Simulation summary

Q: What does r2SCAN on r2SCAN+rVV10 geometries give for a surface Hf atom (bonded to 6 O, and to N of the adsorbate; 1.8 Å below the adsorbate-free surface's top heavy atom) beside intact adsorbed NH3 on hydroxylated monoclinic HfO₂ (1̄11) facet with 2.3 terminal OH and 2.3 μ-OH groups per nm² (at a coverage of 0.76/nm²)?
A: The net Bader charge of the hafnium atom in the ground state is 2.65 e and the net Bader charge of the core-ionized hafnium atom, core-hole charge included is 2.79 e.